Simulation summary

Li5TiP3 (C2/c, No. 15)
functional: r2SCANh
net magnetic moment: 0.00 μB per atom

CaCuSn (Imm2, No. 44)
functional: r²SCAN
top edge of the filled d states: -2.33 eV